crystal	space group	theory	result
Sr$_4$SbSe$_2$Cl	I4/mmm	r2SCAN+rVV10	Sr–Cl nearest-neighbor distance 3.17 Å; Sr–Sb nearest-neighbor distance 3.17 Å; Sr–Se nearest-neighbor distance 3.17 Å
intermetallic La$_2$Pt$_4$Al$_3$Sn	P$\bar{4}$m2	r²SCAN	Pt–Al nearest-neighbor distance 2.48 Å; Pt–Sn nearest-neighbor distance 2.66 Å; La–Pt nearest-neighbor distance 3.34 Å
intermetallic Sr$_2$NiZn$_7$	P$\bar{4}$m2	r²SCAN	Ni–Zn nearest-neighbor distance 2.47 Å; d$_{NN}$(Zn–Zn) 2.47 Å; Sr–Ni nearest-neighbor distance 3.32 Å
C$_{14}$H$_{14}$FeO$_7$	P2$_1$	r2SCAN+rVV10	H–C nearest-neighbor distance 1.08 Å; C–O nearest-neighbor distance 1.15 Å; d$_{NN}$(C–C) 1.41 Å; Fe–C nearest-neighbor distance 1.76 Å
Y2FeNiAl4	Amm2	r²SCAN	Ni–Al nearest-neighbor distance 2.46 Å; Fe–Al nearest-neighbor distance 2.51 Å; Y–Fe nearest-neighbor distance 2.86 Å; Y–Ni nearest-neighbor distance 2.86 Å
iridium tin silicide Ir$_2$SnSi$_2$	I4/mmm	r²SCAN	Ir–Si nearest-neighbor distance 2.37 Å; Ir–Sn nearest-neighbor distance 3.02 Å
Hf2TiPd	P4/mmm	r²SCAN	Hf–Pd nearest-neighbor distance 2.88 Å; Hf–Ti nearest-neighbor distance 2.92 Å
Sc6SbO12	R-3	r²SCAN	Sb–O nearest-neighbor distance 1.98 Å; Sc–O nearest-neighbor distance 2.05 Å
C$_{10}$H$_{16}$N$_4$O$_5$	C2/c	r2SCAN+rVV10	H–O nearest-neighbor distance 0.98 Å; H–N nearest-neighbor distance 1.04 Å; C–H nearest-neighbor distance 1.08 Å; C–O nearest-neighbor distance 1.25 Å; d$_{NN}$(C–C) 1.37 Å
triclinic C9H14AgN3O5	P-1	r2SCAN+rVV10	O–H nearest-neighbor distance 0.98 Å; N–H nearest-neighbor distance 1.02 Å; C–H nearest-neighbor distance 1.08 Å; O–N nearest-neighbor distance 1.23 Å; C–O nearest-neighbor distance 1.26 Å; d$_{NN}$(C–C) 1.38 Å
Ra$_2$Cu$_2$AmNbO$_8$	P4/mmm	r²SCAN	Nb–O nearest-neighbor distance 1.97 Å; Cu–O nearest-neighbor distance 1.99 Å; Am–O nearest-neighbor distance 2.46 Å; Ra–O nearest-neighbor distance 2.85 Å
Am(HF)(BF4)2F	P21/m	r²SCAN	H–F nearest-neighbor distance 0.96 Å; B–F nearest-neighbor distance 1.35 Å; Am–F nearest-neighbor distance 2.24 Å
EuLuGe$_4$N$_7$	P6$_3$mc	r²SCAN	Ge–N nearest-neighbor distance 1.81 Å; Lu–N nearest-neighbor distance 2.28 Å; Eu–N nearest-neighbor distance 2.92 Å
intermetallic CaAu$_{10}$Zn$_2$	Fmmm	r²SCAN	Au–Zn nearest-neighbor distance 2.66 Å; d$_{NN}$(Au–Au) 2.74 Å; Ca–Au nearest-neighbor distance 3.15 Å
copper zirconium tin sulfide CuZrSnS$_4$	Imma	r²SCAN	Cu–S nearest-neighbor distance 2.32 Å; Zr–S nearest-neighbor distance 2.56 Å; Sn–S nearest-neighbor distance 2.66 Å
sodium cerium indium sulfide Na$_4$Ce$_3$InS$_8$	R$\bar{3}$m	r²SCAN	In–S nearest-neighbor distance 2.73 Å; Ce–S nearest-neighbor distance 2.83 Å; Na–S nearest-neighbor distance 2.92 Å
intermetallic Hf$_3$Zr$_3$In$_2$	Pmmm	r²SCAN	Hf–In nearest-neighbor distance 3.13 Å; Hf–Zr nearest-neighbor distance 3.13 Å
BaAg5In2	Immm	r²SCAN	d$_{NN}$(Ag–Ag) 2.77 Å; Ag–In nearest-neighbor distance 2.79 Å; Ba–Ag nearest-neighbor distance 3.58 Å
Sr2Pd7Al12	P-6	r²SCAN	Pd–Al nearest-neighbor distance 2.50 Å; Sr–Al nearest-neighbor distance 3.24 Å; Sr–Pd nearest-neighbor distance 3.27 Å
intermetallic Pd$_4$CuAg	P4/mmm	r²SCAN	Pd–Cu nearest-neighbor distance 2.61 Å; d$_{NN}$(Ag–Ag) 2.77 Å; d$_{NN}$(Pd–Pd) 2.77 Å
strontium calcium palladium nitride SrCa$_2$PdN	P4/mmm	r²SCAN	Ca–N nearest-neighbor distance 2.38 Å; Sr–N nearest-neighbor distance 2.60 Å; Sr–Pd nearest-neighbor distance 3.36 Å
calcium cobalt silicide CaCo$_4$Si$_6$	I$\bar{4}$2m	r²SCAN	Co–Si nearest-neighbor distance 2.19 Å; Ca–Co nearest-neighbor distance 2.90 Å
intermetallic GdPdTl	P$\bar{6}$2m	r²SCAN	Pd–Tl nearest-neighbor distance 2.82 Å; Gd–Pd nearest-neighbor distance 3.06 Å
intermetallic Mg$_2$Au$_2$Al$_3$	C2/m	r²SCAN	Au–Al nearest-neighbor distance 2.54 Å; Mg–Au nearest-neighbor distance 2.80 Å